Computed values

YNbN₂I₂ (P2₁/m) was studied in r²SCAN+D4, where its formation energy per atom equals -1.43 eV/atom. BaSrCa2Te4 (P4/nmm) was studied in r²SCAN, where its formation energy per atom equals -1.96 eV/atom. La₂MnGaO₆ (P2₁/c) was studied in r²SCAN+rVV10, where its formation energy per atom equals -3.04 eV/atom. Within HSE06, Cs₃(NO₂)₂(N₃) (Imm2) is found to have a formation energy per atom of -0.62 eV/atom. Within PBEsol, CsAgCl2 (Cmcm) is found to have a formation energy per atom of -1.26 eV/atom. Cu₄O₅ (C2/c) was studied in r²SCAN, where its formation energy per atom equals -0.61 eV/atom. Within r²SCAN, Sr₂GaOsO₆ (I4/m) is found to have a formation energy per atom of -2.30 eV/atom. Within r²SCAN, CsLaO₂ (P6₃/mmc) is found to have a formation energy per atom of -2.80 eV/atom. Within r²SCAN, Na₅InO₄ (P-42m) is found to have a formation energy per atom of -1.36 eV/atom. Li3Co2O5 (P-1) was studied in r²SCAN+U, where its formation energy per atom equals -1.68 eV/atom. Within r²SCAN, ScCrC₂ (Pmmn) is found to have a formation energy per atom of -0.37 eV/atom. Within r²SCAN+U, Cd₄Fe₁₆V₃O₃₂ (R3m) is found to have a formation energy per atom of -1.70 eV/atom. AuHg₂I (P6/mmm) was studied in r²SCAN, where its formation energy per atom equals -0.04 eV/atom. Within r²SCAN, LiBaInSb₂ (I-4m2) is found to have a formation energy per atom of -0.83 eV/atom. Within r²SCAN, Li₂EuSiO₄ (P3₁21) is found to have a formation energy per atom of -2.86 eV/atom. Within r²SCAN, MnSbF₈ (P-1) is found to have a formation energy per atom of -2.55 eV/atom. Within r²SCAN, CsGaTeSe (Immm) is found to have a formation energy per atom of -1.01 eV/atom. potassium hexafluoroniobate (KNbF₆) (P-31c) was studied in r²SCAN, where its formation energy per atom equals -3.39 eV/atom. Within r²SCAN+rVV10, CdCN2 (P-6m2) is found to have a formation energy per atom of 0.05 eV/atom. Within r²SCAN, bismuth ferrite (BiFeO₃) (C2/c) is found to have a formation energy per atom of -1.46 eV/atom. Within r²SCAN, BaMgMn₄As₄ (I4mm) is found to have a formation energy per atom of -0.73 eV/atom. In the lab, SnSe (Cmcm) shows a formation enthalpy of -94.5 kJ/mol, or -0.49 eV/atom (β, 298 K). β-SnSe (Cmcm) was studied in r²SCAN, where its formation energy per atom equals -0.43 eV/atom. Within r²SCAN+U, KAgMnF7 (R3) is found to have a formation energy per atom of -2.21 eV/atom. Within r²SCAN+rVV10, BiAuOS (Cmme) is found to have a formation energy per atom of -0.72 eV/atom. Ti₂MnRh (Fm-3m) was studied in r²SCAN, where its formation energy per atom equals -0.53 eV/atom. Within PBE, Gd₂CO (R-3m) is found to have a formation energy per atom of -1.62 eV/atom. In the lab, Pd(OH)2 (phase not stated) shows a formation enthalpy of -92.1 kcal/mol (298 K). Within r²SCAN, Pd(OH)₂ (C2) is found to have a formation energy per atom of -0.81 eV/atom. In the lab, MoBr3 (phase not stated) shows a formation enthalpy of -283.7 kJ/mol (298.15 K, equilibrium measurements). molybdenum tribromide (MoBr₃) (Pmmn) was studied in r²SCAN+D4, where its formation energy per atom equals -0.78 eV/atom. Within r²SCAN, Ti2Ta5B4N5 (P-6m2) is found to have a formation energy per atom of -1.19 eV/atom. Within optB86b-vdW, Cs₂PtTe₂ (Cmcm) is found to have a formation energy per atom of -0.77 eV/atom. Within r²SCAN+rVV10, SbNS₂Cl₆ (Immm) is found to have a formation energy per atom of -0.53 eV/atom. Within r²SCAN, Mn₂FeIr₄Ga (I4/mmm) is found to have a formation energy per atom of -0.38 eV/atom.